Simulation summary

[r2SCAN on r2SCAN+rVV10 geometries] α-cristobalite SiO2(101) with 4.9 single silanols per nm², adsorbed product of the step O-H* + Cu(acac)2 → O-Cu(acac)* + Hacac, coverage 0.61 per nm² (remark: the product may have lower forms): shift of the vacuum level by the adsorbate (relative to the adsorbate-free surface) = -0.78 eV
[r2SCAN on r2SCAN+rVV10 geometries] amorphous HfO2 with 6.7 OH per nm², intact adsorbed SiH3(NMe2), coverage 0.84 per nm² (remark: one small patch, and a learned potential made the glass): shift of the vacuum level by the adsorbate (relative to the adsorbate-free surface) = -0.23 eV
[r2SCAN on r2SCAN+rVV10 geometries] unpassivated germanium (100) in the p(2×2) tilted-dimer structure, intact adsorbed ZrCl4, coverage 0.78 per nm²: shift of the vacuum level by the adsorbate (relative to the adsorbate-free surface) = 0.47 eV
[r2SCAN on r2SCAN+rVV10 geometries] bare Cu2O (111) substrate, reacted SiMe3Cl (split into C3H9Si (on Cu and O) and Cl (on Cu)), coverage 0.81 per nm² (remark: another termination may be more stable; the surface is metastable, as it has a lower form; includes a rearrangement of the slab; other products may be lower): shift of the vacuum level by the adsorbate (relative to the adsorbate-free surface) = -0.51 eV
[r2SCAN on r2SCAN+rVV10 geometries] bare monoclinic ZrO2(-111), reacted PCl3 (split into Cl2P (on O and Zr) and Cl (on Zr)), coverage 0.75 per nm² (remark: other products may be lower): shift of the vacuum level by the adsorbate (relative to the adsorbate-free surface) = 0.18 eV
[r2SCAN on r2SCAN+rVV10 geometries] TiO2(101) (anatase, clean surface), intact adsorbed HF, coverage 0.86 per nm²: shift of the vacuum level by the adsorbate (relative to the adsorbate-free surface) = 0.04 eV
[r2SCAN on r2SCAN+rVV10 geometries] hydroxylated α-Al2O3(0001), with 15.3 bridging OH per nm², adsorbed product of the step O-H* + O-WF5* → (O)2WF4* + HF (earlier: WF6 binds at O-H and loses F as HF), coverage 0.73 per nm² (remark: the product may have lower forms): shift of the vacuum level by the adsorbate (relative to the adsorbate-free surface) = 1.23 eV
[r2SCAN on r2SCAN+rVV10 geometries] Si0.5Ge0.5(100), with OH on each dimer's Si and H on its Ge, on alternate sides of the row, reacted hexafluoroacetylacetone (enol) (inserted into a surface Ge-Si bond), coverage 0.82 per nm² (remark: one random arrangement of the alloy; other products may be lower): shift of the vacuum level by the adsorbate (relative to the adsorbate-free surface) = 0.83 eV
[r2SCAN on r2SCAN+rVV10 geometries] NH2- and NH-covered beta-phase Si3N4(10-10) (4.5 and 4.5 per nm², respectively), adsorbed product of the step NH2* + H2S → SH* + NH3, coverage 0.76 per nm² (remark: the product may have lower forms): shift of the vacuum level by the adsorbate (relative to the adsorbate-free surface) = 0.32 eV
[r2SCAN on r2SCAN+rVV10 geometries] clean (010) surface of β-Ga2O3, intact adsorbed MeOH, coverage 0.73 per nm² (remark: the surface is metastable, as it has a lower form): shift of the vacuum level by the adsorbate (relative to the adsorbate-free surface) = -0.56 eV